Computed values

When the nearest metal to an H on metal at interstitial H (charge -1) in amorphous InGaZnO4 is calculated with r2SCAN ΔSCF (remark: not checked against measurements; a learned potential made the glass; without the cell's charged background, about 0.2 eV higher per unit of positive charge; some sites aren't minima in HSE06; some sites include a lasting rearrangement of the glass; most sites probably have a lower form), the core-level Ga 2p binding-energy shift (relative to its element's mean in the defect-free film, mean over 17 sites where that is Ga) is -0.18 eV, the core-level Ga 2p binding-energy shift (relative to its element's mean in the defect-free film, lowest of 17 sites where that is Ga) is -0.47 eV, the core-level Ga 2p binding-energy shift (relative to its element's mean in the defect-free film, highest of 17 sites where that is Ga) is 0.47 eV, the core-level Ga 2p binding-energy shift (relative to its element's mean in the defect-free film, mean over the 8 sites where it's bonded to 3 O and 1 H) is -0.07 eV and the core-level Ga 2p binding-energy shift (relative to its element's mean in the defect-free film, mean over the 7 sites where it's bonded to 4 O and 1 H) is -0.24 eV.